We ran DD-r2SCANH with spin-orbit coupling on Zn3NF3 (space group Pm-3m) and found that its offset of the lowest direct gap above the band gap computed with DD-r²SCANH is 1.55 eV.

When spinel zinc indate is calculated with DD-r2SCANH with spin-orbit coupling, the offset of the lowest direct gap above the band gap computed with DD-r²SCANH is 0.02 eV.

We ran DD-r2SCANH on BeSiB₂O₆ (space group Fdd2) and found that its offset of the lowest direct gap above the band gap computed with DD-r²SCANH is 0.08 eV.

We ran DD-r2SCANH with spin-orbit coupling on ZrI2 (space group P63/mmc) and found that its offset of the lowest direct gap above the band gap computed with DD-r²SCANH is 0.79 eV.

We ran DD-r2SCANH with spin-orbit coupling on CaCo₂GeO₆ (space group R3̄) and found that its offset of the lowest direct gap above the band gap computed with DD-r²SCANH is 0.01 eV.

When johachidolite (CaAlB₃O₇) is calculated with DD-r2SCANH, the offset of the lowest direct gap above the band gap computed with DD-r²SCANH is 0.00 eV.

When BeCo₂O₄ (space group P6₃mc) is calculated with DD-r2SCANH, the offset of the lowest direct gap above the band gap computed with DD-r²SCANH is 0.00 eV.

When palladium(IV) oxide (space group Fd3̄m) is calculated with DD-r2SCANH with spin-orbit coupling, the offset of the lowest direct gap above the band gap computed with DD-r²SCANH is 0.01 eV.

When ScIrS₃ (space group R3̄) is calculated with DD-r2SCANH with spin-orbit coupling, the offset of the lowest direct gap above the band gap computed with DD-r²SCANH is 0.17 eV.

We ran DD-r2SCANH with spin-orbit coupling on Mg₂In₄Se₃S₅ (space group R3m) and found that its offset of the lowest direct gap above the band gap computed with DD-r²SCANH is 0.00 eV.

When aluminium trifluoride (space group Cmcm) is calculated with DD-r2SCANH, the offset of the lowest direct gap above the band gap computed with DD-r²SCANH is 0.00 eV.

When Cd3SeS2 (space group Fdd2) is calculated with DD-r2SCANH with spin-orbit coupling, the offset of the lowest direct gap above the band gap computed with DD-r²SCANH is 0.00 eV.

When SrCdO₂ (space group P3m1) is calculated with DD-r2SCANH with spin-orbit coupling, the offset of the lowest direct gap above the band gap computed with DD-r²SCANH is 0.00 eV.

When MgGa₂GeN₄ (space group Cmc2₁) is calculated with DD-r2SCANH with spin-orbit coupling, the offset of the lowest direct gap above the band gap computed with DD-r²SCANH is 0.00 eV.

When CdGa2SnN4 (space group Pmn21) is calculated with DD-r2SCANH with spin-orbit coupling, the offset of the lowest direct gap above the band gap computed with DD-r²SCANH is 0.00 eV.

When AlSi₂C₄P (space group I4̄2m) is calculated with DD-r2SCANH, the offset of the lowest direct gap above the band gap computed with DD-r²SCANH is 0.00 eV.

We ran DD-r2SCANH with spin-orbit coupling on Tl3VO4 (space group I-43m) and found that its offset of the lowest direct gap above the band gap computed with DD-r²SCANH is 0.39 eV.